| Compound | Case | Theory | Remark | IR intensity gain per cell, expressed as a single line of equal peak height [km/mol] |
|---|---|---|---|---|
| hydroxylated (101) face of α-cristobalite SiO2 with 4.9 OH nm⁻² present as single silanols | gain peak (mostly the O-H stretch of OH bonded to Si; the lower in wavenumber of 2 such) in the infrared difference spectrum (after less before, reacting groups only, field normal to the surface, 20 cm-1 line width) of the step O-HfCl3* + Me2NNH2 → O-HfCl2(NHNMe2)* + HCl (earlier: HfCl4 binds at O-H and loses Cl as HCl), 1.6 nm² cell | r²SCAN+rVV10 | not checked against measurements; the product may have lower forms | 22 |
| otherwise H-passivated (110) surface of Si | gain peak (mostly the Si-H stretch of SiH2 bonded to Cl and Ge) in the infrared difference spectrum (after less before, reacting groups only, field normal to the surface, 20 cm-1 line width) of the step SiH2Cl2(g) → SiH2Cl* + Cl* (at two bonded surface atoms (bare Si and bare Ge)), 1.3 nm² cell | r²SCAN+rVV10 | not checked against measurements; the product may have lower forms | 10 |